Calculated properties

According to PBE, monoclinic ordered Hf$_{0.5}$Zr$_{0.5}$O$_{2}$ in P2$_{1}$/c, no. 14 has a min. NN distance for Zr of 2.114 Å.